TaCo2 in Fd-3m, Li substituting for Ta, 1 in 8 by HSE06 (remark: doubtful) -> ΔE_sub -0.4 eV
Ca2BiSbO6 in R3, Pb substituting for Bi, 1 in 4 by AM05 (remark: doubtful: it includes the strain energy of another functional's geometry) -> ΔE_sub 1.0 eV
Pt2Si2U in Fmmm, niobium atom occupying a uranium lattice site, 1 out of 6 by PBEsol+D3(BJ)-ATM (remark: doubtful: it includes the strain energy of another functional's geometry) -> ΔE_sub 1.0 eV
Co2MgSn in P4/mmm, antimony atom occupying a tin lattice site, 1 out of 8 by r2SCAN -> ΔE_sub 0.0 eV
Ba4CuMg2Rh in P-6m2, gold atom occupying a copper lattice site, 1 out of 4 by HSE06 -> ΔE_sub -1.5 eV
ordered Sc0.875Al0.125N in P2/m, carbon atom occupying a nitrogen lattice site (site 3 of 4), 1 out of 16 by PBEsol -> ΔE_sub 4.1 eV
AlScZr in I4mm, tantalum atom occupying a zirconium lattice site, 1 out of 9 by SevenNet-l3i5 (machine-learned potential) (remark: doubtful: it relaxed to a cell whose proportions differ from the given one's by over 8%) -> ΔE_sub 0.6 eV
B3Si in Imma, vanadium atom occupying a silicon lattice site (site 1 of 2), 1 out of 8 by r2SCAN -> ΔE_sub 2.3 eV